Calculated properties

* amorphous InGaZnO<sub>4</sub>, O atom (bonded to 1 In, 1 Ga and 1 Zn at 1.85 to 2.13 Å), undefected host, quenched structure no. 1: r2SCAN with semicore states (remark: such values missed their lab check; a learned potential made the glass) C_Q (e²qQ/h) of ¹⁷O 5.53 MHz
* wurtzite AlN co-doped with Zn (8.33% of cation sites) and Hf (8.33% of cation sites), stress-free, one Al<sub>40</sub>Zn<sub>4</sub>Hf<sub>4</sub>N<sub>48</sub> SQS, most favourable unconstrained ferroelectric reversal path identified in a cell of 48 f.u.: HSE06 on r2SCAN+rVV10 geometries computed bandgap (at the transition state) 3.72 eV
* Si(111), with one H on each top Si atom, ordered monolayer of the alkene C14H28 (Si-H* + R-CH=CH2 → Si-CH2CH2R*, R = dodecyl), 3.91 molecules per nm², 2 per cell: optB88-vdW on rev-vdW-DF2 geometries (remark: not checked against measurements) energy of reaction per attached molecule starting from the unfunctionalised substrate and the gas (negative if downhill) -2.77 eV
* single Cu atom inserted into an amorphous SiCN:H network with 21 at.% H, average of the lowest-energy sites of the cells: r2SCAN meta-GGA (remark: not checked against measurements; the glass is a bond-switching model; the guest binds to a flaw of the glass in some cells; charge or spin leaves the guest in some cells) (−1/0) CTL above the VBM 1.68 eV
* B-transfer step from adsorbed BNB to the Ru(0001) surface, BNB* → BN* + B*: harmonic transition-state theory on optB88-vdW//rev-vdW-DF2 (remark: the same calculation in rev-vdW-DF2 missed its lab check on barriers) log₁₀ of the forward rate constant k<sub>f</sub> (s⁻¹) at 200 °C -4.0, log₁₀ of the forward rate constant k<sub>f</sub> (s⁻¹) at 300 °C -1.1, log₁₀ of the forward rate constant k<sub>f</sub> (s⁻¹) at 400 °C 1.0, log10 of the reverse rate constant in s⁻¹ at 300 °C, per site at unit coverages 4.7
* NH<sub>2</sub>/NH-terminated amorphous Si<sub>3</sub>N<sub>4</sub> (4.3 NH<sub>2</sub>/nm², 4.3 NH/nm²), reaction N-H* + RuCpEt(CO)2 → N-RuEt(CO)2* + CpH (RuCpEt(CO)2 = dicarbonyl(cyclopentadienyl)(ethyl)ruthenium) at a full inhibitor layer of acetylacetone (enol) (bound by Hacac + NH2* → C5H7O2* + NH3; 3.4 per nm²), 1.16 nm² supercell: rev-vdW-DF2//r2SCAN+rVV10 (remark: not checked against measurements; from a constrained structure, not a true saddle; its edge-sharing tetrahedra may be unusually reactive; one patch of a glass that a learned potential made; the slab has a lower form) apparent barrier (transition state vs. separated reactants) 5.12 eV, activation barrier from the adsorbed state 5.71 eV, ΔE‡ shift of the TS level by the inhibitor (inhibited − uninhibited, best site on each) 4.24 eV
* Ta<sub>2</sub>C in P-3m1, trigonal, vacancy-mediated migration of W, occupying the Ta lattice site, associated with a missing Ta atom: PBEsol on r2SCAN geometries (remark: the same calculation in r2SCAN missed its lab check) extrinsic diffusion activation energy (fixed vacancy concentration) 3.79 eV
* gas-phase dissociative ionization e⁻ + AsCl2(NHMe) → AsCl(NHMe)⁺ + Cl + 2 e⁻: ωB97M-V//ωB97X-D3(BJ) (remark: not checked against measurements) thermodynamic threshold energy at 0 K 10.39 eV
* 4H-SiC in P6<sub>3</sub>mc, hexagonal, interstitial Mn: r2SCAN meta-GGA QTAIM charge of the Mn atom with the defect in the +2 charge state 0.57 e, QTAIM charge of the Mn atom with the defect in the +1 charge state 0.26 e, QTAIM charge of the Mn atom with the defect in the 0 charge state 0.34 e, QTAIM charge of the Mn atom with the defect in the -1 charge state -0.03 e
* CH<sub>2</sub>CH(CH<sub>2</sub>)O* + O* → CH<sub>2</sub>CH(CH)O* + OH* on Rh(211): optB88-vdW//rev-vdW-DF2 (remark: the same calculation in rev-vdW-DF2 missed its lab check) E<sub>act</sub> vs. separately adsorbed reactants 1.20 eV
* bare Ir(111) surface, C atom (in C14H17Ru; bonded to C and Ru, and to 3 Ir of the surface) of reacted Ru(EtCp)2 (split into C14H17Ru (on Ir) and H (on Ir)), adsorbed at an areal density of 0.98/nm²: PBEsol ΔSCF on r2SCAN+rVV10 geometries (remark: not checked against measurements; other products may be lower) C 1s binding energy shift relative to C bonded to H, 2 C and Ru in gas-phase Ru(EtCp)2 (1.43, 1.43 and 2.18 Å from its heavy neighbors), with the adsorbate-free surface's work function added 0.09 eV
* TaSi<sub>2</sub> in P6<sub>2</sub>22, hexagonal, Si–vacancy pair on the Ta sublattice: RPBE (remark: not checked against measurements) binding energy of the complex for Ta vacancy and Si on Ta's site (energy cost of separating the pair) 0.31 eV
* amorphous SiO<sub>2</sub> with 4.1×10¹⁴ OH/cm², hexamethyldisilazane adsorbed, 1.45 nm² supercell: r2SCAN+rVV10 (remark: one patch of a glass that a learned potential made; the reference surface relaxed to a lower form; the slab has a lower form) change in the surface-normal dipole moment per cell on adsorption, positive if its positive end is on the vacuum side 0.18 e Å, zero-point correction to the adsorption energy, ΔE<sub>ZPE</sub> 0.04 eV, adsorption entropy ΔS<sub>ads</sub> at 250 °C and 1 bar, harmonic approximation -207 J/(mol K)
* TiSi<sub>2</sub> in Fddd, orthorhombic, unsupported nanowire of diameter 0.75 nm with its axis along [100], made, crystal axes a, b, c in increasing length, each repeating unit containing 15 atoms as Ti<sub>5</sub>Si<sub>10</sub>: RPBE on rescaled r2SCAN geometries (remark: partly reconstructed from the ideal cut) N(E<sub>F</sub>) 0.417 states/(eV atom)
* rock salt HfN: r2SCAN+SOC (remark: not checked against measurements) ρ₀λ product (constant mean free path approximation) 6.75 ×10⁻¹⁶ Ω m²
* reaction SiH3OCH(CH2N(CH3)2)(CH3)* → SiH2OCH(CH2N(CH3)2)(CH3)* + H* on Ni/Si-terminated NiSi(010) (axes b < a < c): r2SCAN+rVV10//rev-vdW-DF2 (remark: not checked against measurements) energy of reaction with all species adsorbed separately -0.97 eV
* hydroxylated monoclinic HfO2(-111), with 2.3 terminal OH and 2.3 bridging OH per nm², surface O atom (bonded to 2 Hf, and to Hf of the adsorbate; 0.7 Å below the adsorbate-free surface's top heavy atom) beside the adsorbed product of the step (O)2Hf(C5H5)(NMe2)* + H2O → (O)2Hf(C5H5)(OH)* + HNMe2 (earlier: HfCp(NMe2)3 binds at O-H and loses NMe2 as HNMe2, then the grafted group loses NMe2 as HNMe2 to another O-H), coverage 0.76 per nm²: r2SCAN+rVV10 (remark: the product may have lower forms) min. O-Hf bond distance 2.10 Å, longest O–Hf bond length 2.11 Å, d(O–Hf_ads) 2.07 Å
* one N atom replacing one O atom in amorphous In-Zn oxide (In:Zn atomic ratio 5:1), mean across sites: r2SCAN meta-GGA (remark: a learned potential made the glass; not checked against measurements, and a related check on crystals missed; a single hole may be bound too weakly) (0/+1) CTL below the CBM 0.13 eV, (−1/0) CTL below the CBM -0.09 eV, (0/+1) CTL above the VBM 0.74 eV, (−1/0) CTL above the VBM 0.97 eV
* amorphous indium gallium zinc oxide with an atomic ratio of In:Ga:Zn = 1:3:2, Zn atom (bonded to 3 O at 1.88 to 1.92 Å), undefected host, quenched structure no. 3: LAK on r2SCAN geometries (remark: such values missed their lab check; a learned potential made the glass) ⁶⁷Zn quadrupole coupling constant (C_Q) 52.9 MHz
* substitutional S at the Ru site 1.3 Å below the Al-terminated RuAl(100) surface: RPBE on rescaled rev-vdW-DF2 geometries (remark: the same calculation in rev-vdW-DF2 missed its lab check on pure metals; metastable, as the impurity lies over 1 eV lower away from the site) S_Ru defect formation energy with chemical potentials from gas-phase H<sub>2</sub>S minus H<sub>2</sub> for S and the elemental solid for Ru 2.31 eV, energy change on moving the impurity to this site from an equivalent site 4.3 Å below the surface 0.35 eV
* Ni_Co defect at a site 1.9 Å under the (0001) surface of ferromagnetically ordered Co: RPBE on rescaled rev-vdW-DF2 geometries (remark: the same calculation in rev-vdW-DF2 missed its lab check on pure metals) substitution energy (Ni taken from ferromagnetic solid Ni, Co returned to ferromagnetic solid Co) 0.02 eV, energy change on moving the impurity to this site from an equivalent site 4.0 Å below the surface 0.06 eV
* isolated neutral Na–W diatomic system, ΔE = E<sub>pair</sub> − ΣE_atom, lowest electronic state identified: scalar-relativistic Hartree-Fock (remark: not checked against measurements; lacks spin-orbit coupling, which matters here) V(r = 0.9 Å) 147.9 eV, V(r = 1 Å) 99.50 eV, V(r = 1.1 Å) 67.16 eV, V(r = 1.2 Å) 45.00 eV, V(r = 1.3 Å) 30.67 eV, V(r = 1.4 Å) 21.17 eV
* first intermediate in the aqueous cleavage of the Si-Si bond of SiH3-SiH3 (a cluster model of silicon) by F⁻, 3 further explicit waters, etchant at 1 mol/L, associative path; at this point: adduct: ωB97M-V/SMD//B3LYP-D4 Si–Si(leaving group) Wiberg bond index 0.98, intrinsic atomic orbital partial charge on the central silicon atom 0.56 e, IAO partial charge of the leaving silicon atom 0.32 e, WBI(Si–F, new bond) 0.27
* fluorinated monoclinic ZrO<sub>2</sub>(001), with 7.5 bridging F per nm², after adsorbing 1.9 HF per nm², 1.07 nm² surface cell: r2SCAN+rVV10 (remark: from a provisional projection) ⟨ICOHP⟩ before modification (intact back bonds to F and O, surface Zr receiving 1 added F) -4.61 eV, mean ICOHP of the retained back-bonds between surface Zr bound to 1 newly introduced F and its F and O neighbours, following modification -3.79 eV
* monoclinic Ga<sub>2</sub>O<sub>3</sub>, Co-for-Ga substitution, lowest formation energy configuration for each q: r2SCAN meta-GGA (remark: the spin is unsure; not checked against measurements) relaxation volume of the defect with charge 0 -3.3 Å³, rate of change of formation energy with (001) in-plane biaxial tensile strain at charge 0 53 meV/%, strain derivative of the defect formation energy under uniaxial tension along [100], charge state 0 11 meV/%
* polar orthorhombic (Pca21) ZrO2 with Sc on 6.25% of the cation sites and compensating vacancies on 1.56% of the O sites, (111) film at +1% biaxial strain, one quasi-random Zr30Sc2O63 cell, uniform polarization reversal with the polar and spacer layers swapping roles: r2SCAN+rVV10 (remark: not checked against measurements) ferroelectric switching barrier 28.9 meV per formula unit, relative energy of the reversed state (initial state = 0, dopants not redistributed) 9.3 meV per formula unit, P<sub>sp</sub> (half the switching charge along c) 46.6 μC/cm2, P<sub>s</sub> (⊥ film plane) 26.8 μC/cm2
* TaP in I4<sub>1</sub>md, tetragonal, substrate-free layer, 1.14 nm thick, parallel to the (001) plane, non-symmetric slab, 8 layers of atoms with tantalum topmost, at 300 K, current parallel to the less resistive <100> axis in the film plane: PBEsol on rescaled r2SCAN geometries (remark: not checked against measurements; functionals differ widely on its moments) ballistic conductance per unit width at E − E<sub>F</sub> = -0.2 eV 9.30 G₀/nm, ballistic conductance per unit width at E − E<sub>F</sub> = -0.1 eV 10.4 G₀/nm, ballistic conductance per unit width at E − E<sub>F</sub> = +0.1 eV 9.28 G₀/nm, ballistic conductance per unit width at E − E<sub>F</sub> = +0.2 eV 7.54 G₀/nm
* gas-phase dissociative electron attachment e⁻ + PCl2(NHMe) → PCl(NHMe)⁻ + Cl: PBE0-D3(BJ)//ωB97X-D3(BJ) (remark: not checked against measurements) thermodynamic threshold energy at 0 K 2.37 eV
* amorphous indium gallium zinc oxide with an atomic ratio of In:Ga:Zn = 5:1:6, In atom (neighbours O at 2.09, 2.19, 2.26 and 2.30 Å; nearest metal Zn at 2.90 Å; 1.79 Å from the defect) with the most spin in its sphere at an O vacancy holding one H (charge 0; as H on metal; the missing O was bonded to 2 In and 2 Zn; nearest metals In at 1.8 Å, In at 2.0 Å, In at 2.5 Å, Zn at 2.5 Å and Zn at 2.8 Å): LAK on r2SCAN geometries (remark: a learned potential made the glass; it may ionize in a larger cell; this form is never the stable one in HSE06) s-channel spin population in the atom's projector augmented-wave sphere 0.089 electrons, atomic p spin population (PAW sphere) 0.064 electrons, spin-up minus spin-down d occupation in the atom's PAW sphere 0.008 electrons
* gas-phase dissociative electron attachment e⁻ + CaMe2 → CaMe + CH3⁻: CCSD(T)//ωB97X-D3(BJ) (remark: not checked against measurements) thermodynamic threshold energy at 0 K 2.14 eV
* bare W(110) surface, intact adsorbed HfI4, adsorbed at an areal density of 0.88/nm²: r2SCAN on r2SCAN+rVV10 geometries (remark: partly dissociated, with a bond stretched by over 18%) work function with the adsorbate present 3.96 eV
* interstitial Al in amorphous Ni<sub>60</sub>Nb<sub>40</sub>, largest-void insertion with ionic relaxation, mean of the per-site values: PBEsol on r2SCAN geometries (remark: the same calculation in r2SCAN missed its lab check; a learned potential made the glass; single hops understate the barrier to diffusion) E<sub>m</sub> of the easiest single hop 1.60 eV